Crystal & Symmetry & Case & Method & Result & experiment \\
\hline
tetragonal copper(I) tetraiodomercurate(II) & - & - & DFT-PBE & volumetric mass density 5.67 g/cm3; E$_{compound}$ − E$_{competing}$ phases -7 meV atom⁻¹; energy of cohesion 2.01 eV per atom & density 6.116 g/cm³ (tetragonal (red)) \\
Fe$_{2}$SiP & No. 31 & spin-unpolarized & DFT (r2SCAN) & volumetric mass density 6.41 g/cm3; energy of cohesion 4.63 eV per atom; DOS at E$_{F}$ 0.42 per eV per atom & - \\
Zn$_{2}$Pd$_{2}$Sr & No. 139 & - & r²SCAN+rVV10 & volumetric mass density 7.48 g/cm3; energy of cohesion 3.39 eV per atom; DOS at E$_{F}$ 0.368 per eV per atom & - \\
RuScMg$_{2}$O$_{6}$ & No. 1 & - & DFT (r2SCAN) & volumetric mass density 4.49 g/cm3; E$_{compound}$ − E$_{competing}$ phases 22 meV atom⁻¹; energy of cohesion 5.60 eV per atom & - \\